Computed values

LaFeNi4 [P-6m2]
functional: RPBE
net moment: 0.63 μB/atom

Li2BiNbO6 [Fm-3m]
functional: PET-OMat-S (machine-learned potential)
volume: 13.6 Å³/atom

GeHf2N4 [I-42d]
functional: PET-MAD-S 1.6 (machine-learned potential)
remark: without LO-TO splitting
top optical phonon: 813 cm-1

KLaZr2O6 [Fm-3m]
functional: r²SCAN
remark: doubtful: it includes the strain energy of another functional's geometry
energy of formation: -3.43 eV/atom

Y2TaNbO8 [C2]
functional: HSE06@PBE
calculated band gap: 5.69 eV

RuCo2Pt3Ni2 [P4mm]
functional: GGA-PBEsol
volume: 12.6 Å³/atom

Sn4Ge7Si [P3m1], (0001) in-plane biaxial strain of +1.6%, no out-of-plane cell relaxation
functional: r2SCAN+rVV10
calculated band gap: 0.00 eV

Cd3Zn3STe5 [Cm]
functional: HSE06@PBE
calculated smallest direct gap: 1.450 eV